the gas-phase ligand-exchange reaction ScCl3 + SiH2Cl2 → ScHCl2 + SiHCl3 was studied in transition-state theory with Eckart tunneling on PBE0-D3(BJ)//ωB97X-D3(BJ) (remark: not checked against measurements; in ωB97M-V at 300 °C it's limited by the products' separation, so only an upper bound), where its base-10 logarithm of the limiting high-pressure rate constant k∞ in cm³ molecule⁻¹ s⁻¹ at 100 °C equals -27.0, its base-10 logarithm of the limiting high-pressure rate constant k∞ in cm³ molecule⁻¹ s⁻¹ at 200 °C equals -23.1, its base-10 logarithm of the limiting high-pressure rate constant k∞ in cm³ molecule⁻¹ s⁻¹ at 300 °C equals -20.6 and its base-10 logarithm of the limiting high-pressure rate constant k∞ in cm³ molecule⁻¹ s⁻¹ at 400 °C equals -18.8.
the gas-phase ion-pair formation e⁻ + BH(NMe3) → B(NMe3)⁺ + H⁻ + e⁻ was studied in B2GP-PLYP-D3(BJ)//ωB97X-D3(BJ) (remark: not checked against measurements; a ground state's spin is unsure), where its 0 K thermochemical limit for the reaction equals 8.21 eV.
Within ωB97M-V/SMD//B3LYP-D4, HF2⁻ attack on a GeH(OH)2-SiH3 cluster representing SiGe with Ge–Si bond rupture in aqueous medium (1 M etchant, 3 more waters treated explicitly, associative channel, distinct from the lowest-lying path found) (remark: this method missed its lab check; ωB97M-V's barriers for Ge and SiGe are far above those from measured etch rates) is found to have a Gibbs energy of activation at 25 °C taken as the largest increase from the reactants or any preceding minimum of 142.9 kJ mol⁻¹.
Within scalar-relativistic CCSD(T), the isolated neutral Br–Pt diatomic system (lowest-lying state found, central collision (b = 0), energy in the centre-of-mass frame) (remark: not checked against measurements; lacks spin-orbit coupling, which matters here) is found to have a turning-point distance for a collision energy of 1 eV of 1.809 Å, a turning-point distance for a collision energy of 3 eV of 1.740 Å, a turning-point distance for a collision energy of 10 eV of 1.600 Å, a turning-point distance for a collision energy of 30 eV of 1.410 Å and a turning-point distance for a collision energy of 100 eV of 1.165 Å.
Within transition-state theory on r2SCAN+rVV10 (no better than guessing on published processes), the initial uptake of HfCl4 after the inhibitor pyridine (100 Pa; a full layer wherever it stays) on bare Cu(111) versus β-Si3N4(0001) with 6.0 OH and 6.0 NH per nm² (precursor at 10 Pa) (remark: this method missed its lab check on sticking probabilities; first steps on ideal surfaces, not a film's selectivity; the limits are for a further step that takes 1 s or no time; the slab has a lower form; this approach missed its lab check on selectivity; uptake on Cu(111) is rough; uptake on hydroxylated Si3N4 may be too low) is found to have a lower limit of the base-10 logarithm of the rate of uptake on Cu(111) relative to that on hydroxylated Si3N4 at 150 °C of -20.7, a lower limit of the base-10 logarithm of the rate of uptake on Cu(111) relative to that on hydroxylated Si3N4 at 250 °C of -19.8, a lower limit of the base-10 logarithm of the rate of uptake on Cu(111) relative to that on hydroxylated Si3N4 at 350 °C of -0.9, an upper limit of log10 of the uptake rate on Cu(111) over that on hydroxylated Si3N4 at 150 °C of -3.9, an upper limit of log10 of the uptake rate on Cu(111) over that on hydroxylated Si3N4 at 250 °C of -2.9 and an upper limit of log10 of the uptake rate on Cu(111) over that on hydroxylated Si3N4 at 350 °C of 6.2.
Within rev-vdW-DF2//r2SCAN+rVV10, acetic acid adsorbed on bare Cu(111) surface (A = 0.88 nm² per cell) (remark: this method missed its lab check on desorption) is found to have a molecular ΔE_ads (negative for binding) of -0.47 eV.
MoOCl4 adsorbed on a full inhibitor layer of bis(dimethylamino)dimethylsilane (bound by SiMe2(NMe2)2 → SiC6H17N2* + ½ H2; 2.0 per nm²) on bare Mo(110) surface (A = 1.54 nm² per cell) was studied in rev-vdW-DF2//r2SCAN+rVV10 (remark: not checked against measurements; the adsorbed precursor is ionized, so this holds only at about one per cell), where its molecular ΔE_ads (negative for binding) equals -2.53 eV.
Within rev-vdW-DF2//r2SCAN+rVV10, the reaction O-H* + Hf(MeCp)2Me2 → O-Hf(MeCp)Me2* + MeCpH (Hf(MeCp)2Me2 = dimethylbis(methylcyclopentadienyl)hafnium) at a full inhibitor layer of butanethiol (bound by BuSH + OH* → C4H9S* + H2O; 3.3 per nm²) on a-HfO2 slab with 6.7 surface OH per nm² (A = 1.19 nm² per cell) (remark: not checked against measurements; a higher saddle may lie on the way; a surface atom is drawn up, over an unknown barrier; an unconfirmed saddle; one patch of a glass that a learned potential made) is found to have a transition-state energy relative to the separated reactants of 2.28 eV, an activation barrier relative to the adsorbed state of 3.01 eV and a change in transition-state energy due to the inhibitor (inhibited − uninhibited, most favorable site on each) of 2.15 eV.
An O atom (in CO; bonded to C) of reacted Co(CO)3(NO) (split into C2CoNO3 (on Co and Si) and CO (on Co)) on (111)-oriented CoSi2 with a bare surface ending in the atomic planes Si, Co, Si (at a coverage of 0.91/nm²) was studied in r2SCAN+rVV10 (remark: other products may be lower), where its bonded O–C distance equals 1.15 Å and its z coordinate relative to the highest non-hydrogen atom of the slab without adsorbate equals 2.6 Å.
SiF3I adsorbed on Si-terminated PtSi(011) (axes b < a < c) was studied in optB88-vdW//rev-vdW-DF2 (remark: the same calculation in rev-vdW-DF2 missed its lab check on binding energies), where its harmonic ΔG_ads at 200 °C, 10 Pa equals 0.78 eV, its harmonic ΔG_ads at 300 °C, 10 Pa equals 1.02 eV and its harmonic ΔG_ads at 400 °C, 10 Pa equals 1.26 eV.
Within ωB97M-V//ωB97X-D3(BJ), gaseous HfS (name: hafnium monosulfide) is found to have a proportion of Hf 6s character in the vertically ionised molecular orbital of 73 %, a proportion of Hf 5d character in the vertically ionised molecular orbital of 19 %, a portion of the vertically ionised orbital falling outside the shells occupied in the free atoms of 5 % and an RMS radius of the orbital vacated by vertical ionization of 1.9 Å.
Within HSE06-D3//r2SCAN+rVV10, ZrCl4 on rutile-phase SnO2(110) bearing 4.7 singly coordinated OH and 4.7 bridging OH per nm² (associative (non-dissociative) adsorption at 0.78 nm⁻²) (remark: not checked against measurements; depends on the slab's thickness) is found to have a binding energy to the surface (negative if bound) of -2.08 eV.
Tris(acetylacetonato)ruthenium adsorbed on a full inhibitor layer of acetic acid (bound by AcOH + OH* → C2H3O2* + H2O; 3.4 per nm²), less one molecule per cell, on amorphous SiO2 with 4.1 OH per nm² (1.45 nm² cell) was studied in transition-state theory on optB88-vdW//r2SCAN+rVV10 (remark: not checked against measurements; crowded by its periodic images; one patch of a glass that a learned potential made; the slab has a lower form; with estimated vibrations), where its Arrhenius activation energy Ea,des for desorption of the intact molecule, T = 250 °C equals 1.50 eV, its log10 of the molecular desorption rate constant in s⁻¹ at 150 °C equals 1.4, its log10 of the molecular desorption rate constant in s⁻¹ at 250 °C equals 4.9 and its log10 of the molecular desorption rate constant in s⁻¹ at 350 °C equals 7.1.
Within PBEsol ΔSCF on r2SCAN+rVV10 geometries, an N atom (in N2, which has no bond to the surface; bonded to N; one of 2 alike) of reacted N2O (split into N2 (with no bond to the surface) and O (on Si)) on Si(100)-(2×1) with the dangling bond of every dimer atom saturated by one H (at a coverage of 0.85/nm²) (remark: not checked against measurements; other products may be lower; less sure, as electrons probably drifted into a level that the hole pulls down; a charge-transfer final state, so the main line may lie higher) is found to have a BE(N 1s) − BE(N 1s, N bonded to N in N2O gas) of -2.60 eV.
the ring-opening reaction between aqueous HF2⁻ and the strained-SiO2 model compound Si(OH)2O(SiH2O) via Si–O scission at Si(OH)2-O (associative pathway, 3 additional explicit waters, etchant concentration 1 mol/L) was studied in ωB97M-V/SMD//B3LYP-D4 (remark: this method missed its lab check), where its gas-phase electronic contribution to ΔG‡ at 25 °C equals -124.9 kJ mol⁻¹, its continuum solvation correction ΔΔG_solv to the free-energy barrier at 25 °C equals 77.0 kJ mol⁻¹, its zero-point component ΔE_ZPE of the Gibbs activation energy at 25 °C equals 10.6 kJ mol⁻¹, its finite-temperature enthalpy correction to the Gibbs free energy barrier (without ZPVE) at 25 °C equals -2.9 kJ mol⁻¹ and its −TΔS contribution to ΔG‡ at 25 °C equals 59.1 kJ mol⁻¹.
An O atom (bonded to 2 In and 2 Zn; 3.44 Å from the defect) at an O vacancy (charge 0; the missing O was bonded to 2 Ga and 1 Zn; nearest metals Ga at 2.3 Å, Zn at 2.7 Å, Ga at 3.1 Å, Ga at 3.2 Å and Zn at 3.5 Å) in am-InGaZnO4 was studied in LAK on r2SCAN geometries (remark: such values missed their lab check; a learned potential made the glass; includes a lasting rearrangement of the glass), where its ¹⁷O NMR quadrupolar coupling parameter C_Q equals 2.06 MHz.